First-principles data

| compound | system | theory | remark | Bader charge of F (ground state) [e] | Bader charge of F (with the core hole, counting its charge) [e] | adsorbate's gain of Bader electrons with the core hole (which overstates the charge transfer) |
|---|---|---|---|---|---|---|
| ZnO(10-10) (wurtzite), fluorinated, 11.9 F per square nanometre | F atom (bonded to 2 Zn of the surface) of reacted XeF2 (split into FXe (on O) and F (on Zn)), 0.75 nm⁻² coverage | r²SCAN on r²SCAN+rVV10 geometries | the surface is metastable, as it has a lower form; other products may be lower | -0.80 | -0.07 | 0.19 |